* α-cristobalite SiO2(101) with 4.9 single silanols per nm², band of the Hf-O stretch of OH bonded to Hf (one mode per cell) at the reacting site after the step Hf-O-H* + ZnEt2 → Hf-O-ZnEt* + C2H6 (earlier: HfCl4 binds at O-H and loses Cl as HCl, then H2O replaces the grafted group's Cl with OH, releasing HCl (three times)), 1.6 nm² cell: GGA-PBEsol (remark: not checked against measurements; another conformer than in r2SCAN+rVV10; the product may have lower forms; less sure, as it couples to atoms that were held) surface-normal component of the infrared intensity per cell 3.7 km/mol